Simulation summary

[band alignment (HSE06, as a correction to r2SCAN+U+rVV10)] scandium chromite(121) (Pnma, orthorhombic): barrier for electrons from GaAs by HSE06 at the most stable face = 1.11 eV, barrier for holes from GaAs by HSE06 at the most stable face = 1.79 eV, limiting barrier from GaAs by HSE06 = 1.11 eV
[band alignment (HSE06, as a correction to r2SCAN+rVV10)] Tl3TaSe2S2(110) (P-42_1m, tetragonal), against: GaAs (remark: the crystal distorts in a learned potential): barrier for electrons from GaAs by HSE06 at the most stable face = 1.09 eV, barrier for holes from GaAs by HSE06 at the most stable face = 0.45 eV, limiting barrier from GaAs by HSE06 = 0.45 eV